Simulation summary

[r2SCAN on HSE06 geometries] cubic indium phosphide (space group F-43m), nearest-neighbor N_P–H_i pair, charge 0, spin 1/2, about C3v symmetry, nucleus: In with 4 P at 2.55 to 2.56 Å, 4.07 Å from the atom with the most spin, mean of 3 alike (remark: the isotropic part lacks core polarization; in a test radical the isotropic part was over 25% off the all-electron value): isotropic part of the ¹¹⁵In hyperfine interaction = 165 MHz, axial component of the ¹¹⁵In hyperfine tensor, (A∥ − a_iso)/2 = 6.97 MHz
[DD-PBE0 on HSE06 geometries] c-indium oxide, nearest-neighbor Mg_In–N_O pair, charge +1, spin 1/2, on the In site with 6 O at a mean 2.19 Å, about C1 symmetry, nucleus: In with 5 O at 2.16 to 2.20 Å and 1 N at 2.27 Å, 2.27 Å from the atom with the most spin (remark: the isotropic part lacks core polarization): isotropic part of the ¹¹⁵In hyperfine interaction = -111 MHz, axial component of the ¹¹⁵In hyperfine tensor, (A∥ − a_iso)/2 = 3.58 MHz